compound; symmetry; case; method; remark; result
HfO2; Pca21; vacancy of Hf next to interstitial H, charge -3, C1 symmetry, atom: the defect's H, with 1 O as neighbours; r²SCAN; -; "highest single-atom vibrational wavenumber with all other atoms frozen 3596 cm^-1; second-highest vibrational wavenumber from the single-atom partial Hessian (all other atoms frozen) 807 cm^-1; single-atom vibrational frequency in the softest direction with all other atoms frozen 446 cm^-1"
α-cristobalite SiO2(101) (initially 4.9 F/nm²) after 1.2 (O → 2 F) exchanges per nm²; -; surface area of 1.63 nm² per cell; HSE06//r²SCAN+rVV10; -; vacuum level shift relative to the unmodified surface, referenced to the electrostatic potential deep in the slab 0.06 eV
Al(Me-amd)(C2H5)2 adsorbed on Al-terminated θ-CuAl2(001); -; Me-amd: N,N'-dimethylacetamidinate; optB88-vdW//rev-vdW-DF2; the same calculation in rev-vdW-DF2 missed its lab check on binding energies; "ΔG_ads (harmonic approximation, 200 °C, 10 Pa) -0.20 eV; ΔG_ads (harmonic approximation, 300 °C, 10 Pa) 0.17 eV; ΔG_ads (harmonic approximation, 400 °C, 10 Pa) 0.53 eV"
HF-induced splitting of GeF3-SiH3 (SiGe model cluster) at its Ge–Si bond under aqueous conditions; -; 3 extra explicit H2O, [etchant] = 1 M, associative pathway; ωB97M-V/SMD//B3LYP-D4; "this method missed its lab check; the change with temperature is unreliable; ωB97M-V's barriers for Ge and SiGe are far above those from measured etch rates"; "activation free energy at 80 °C (largest rise from the reactants or any earlier minimum) 191.1 kJ/mol; log10(k_Eyring/s⁻¹) per bond at 80 °C with 1 mol/L etchant -15.4"
reaction Co(iPr-amd)* → Co(CH3CH(CH2)NC(CH3)NCH(CH3)CH3)* + H* on Al/Co-terminated CoAl(110); -; iPr-amd: N,N'-diisopropylacetamidinate; rev-vdW-DF2; -; "breaking C-H bond distance at the TS 1.57 Å; ν‡ (magnitude of the imaginary frequency, fixed slab) 952 cm^-1; Q_ads^TS (Bader, net) -0.53 e; ΔE_ZPE‡ for the forward reaction -0.17 eV"
aqueous cleavage of the Si-O bond of Si(OSi(OH)3)(OH)2-OSi(OH)3 (a cluster model of SiO2) by acid hydrolysis with H3O⁺; -; 3 extra explicit H2O, [etchant] = 1 M, associative pathway; ωB97M-V/SMD//B3LYP-D4; "this method missed its lab check; probably too high, as the hydronium must stay beside the bond"; "activation free energy at 25 °C (largest rise from the reactants or any earlier minimum) 82.8 kJ/mol; log10(k_Eyring/s⁻¹) per bond at 25 °C with 1 mol/L etchant -1.7; log10 of the bimolecular Eyring rate constant per bond (L mol⁻¹ s⁻¹, 25 °C, dilute limit) -1.7"
ZnInGaO4; R3m; Cr on In's site, ordered model, neutral, 3 unpaired electrons, averaged over directions; PBEsol (partly with r²SCAN force constants) + T-matrix and Boltzmann transport; "the same calculation in r2SCAN missed its lab check; leaves out scattering by the defect's spin or reorientation; the real, disordered material conducts heat much less well"; critical defect density nc for a 10% loss of lattice thermal conductivity (LTC) at room temperature 1.8e+20 cm⁻³
2H-WS2 (space group P63/mmc) with As replacing 2.08% of the S atoms (7.7×10²⁰ cm⁻³); -; layered bulk crystal, periodic neutral dopants, pristine r2SCAN+rVV10 cell, no SOC; r²SCAN on r²SCAN+rVV10 geometries; not checked against measurements; "Fermi level depth below the valence band maximum (undoped host, rigid-band approximation, same hole concentration) 0.424 eV; D(EF) for rigid bands of the pure host at matched hole density 3.1e+21 per eV per cm³"
boron nitride (BN); F-43m; (111) ISF, 3% compressive strain normal to the plane, including the work done against the constant normal stress; LDA on r²SCAN geometries; not checked against measurements; fault energy per unit area 329 mJ/m²
4H-silicon carbide; P63mc; nearest-neighbor Va_Si–B_Si pair, Si(h)–Si(h) pair, M = 1 μB (q = 0), M = 0 μB (q = -1); HSE; "the same atoms are lower as another defect; may be a broken-symmetry spin state; the spin is unsure"; "mass-weighted lattice relaxation ΔQ between the 0 and -1 charge states 1.37 amu^½ Å; ΔR_max between charge states 0 and -1 0.22 Å"
bare Rh(111); -; Al atom (bonded to 3 C, and to 3 Rh of the surface) of intact adsorbed AlMe3, coverage 1.01 per nm²; RPBE ΔSCF on r²SCAN+rVV10 geometries; not checked against measurements; core-level Al 2p3/2 binding-energy shift (relative to Al bonded to 3 C in gaseous AlMe3, after adding the adsorbate-free surface's work function) -1.53 eV
organosilicate glass (SiCOH) with one methyl group to three Si (modelled as Si30C10O55H30); -; reaction Si-O + NH3 → Si-NH2 + H-O of one molecule with one Si-O bond, at one 1.6 Å bond picked as typical, with the attacked Si bonded to 4 O, and the leaving O to 2 Si at an angle of 153° to the bond; rev-vdW-DF2 on r²SCAN+rVV10 geometries; "not checked against measurements; the glass is a bond-switching model"; encounter complex energy relative to the infinitely separated molecule and glass 1.24 eV
amorphous multicomponent oxide with In, Ga and Zn cations in a mole ratio of 2:1:1; -; "O atom (bonded to 3 In and 1 Zn; 2.63 Å from the defect) at interstitial H (charge -1; as a hydroxyl; nearest metals Zn at 2.3 Å, In at 2.6 Å, In at 2.7 Å, In at 3.0 Å and In at 3.0 Å)"; HSE06 on r²SCAN geometries; "such values missed their lab check; a learned potential made the glass; it may ionize in a larger cell; metals trap two of the electrons, and in HSE06 such forms are almost never as stable as charge +1"; ¹⁷O QCC (C_Q) -2.12 MHz
two-atom system of uncharged Ti and Hf in free space; -; lowest state identified, atoms colliding head-on, vs. initial relative kinetic energy; scalar-relativistic ωB97M-V; not checked against measurements; "minimum interatomic separation R_min in a collision at 300 eV 0.835 Å; minimum interatomic separation R_min in a collision at 1000 eV 0.615 Å; minimum interatomic separation R_min in a collision at 3000 eV 0.4406 Å"
magnesium oxide (MgO); Fm-3m; Bi_Mg center, defect charge of +1; GGA-PBEsol; -; diagonal element of the isotropic on-site force-constant matrix of Bi 21.8 eV/Å²
aqueous [FeCl3(H2O)3]; -; octahedral, sextet; ωB97M-V/SMD//B3LYP-D4 with 12 explicit outer waters; -; total intrinsic atomic orbital (IAO) charge on the outer waters 0.31 e